Computed values

| compound | space group | case | theory | result |
|---|---|---|---|---|
| WZn2MgN4 | I-42m | (100) slab, 7.0 Å film | DFT-HSE06 | theoretical band gap 1.00 eV |
| TiSn3S3Se5 | Pm | - | PET-OMat-S+D3(BJ) (machine-learned potential) | volume 23.5 Å³ per atom |
| PdMgF4 | - | (010)-cut slab, about 13 Å thick ({110} on the underlying tetragonal axes), with Br for the outermost F | DFT-HSE06 | density of states within about 0.2 eV of the Fermi level 0.299 states/eV per atom |
| CoVSi | P6_3mc | - | DFT-r2SCAN | lattice constant a 3.846 Å; lattice constant c 5.687 Å |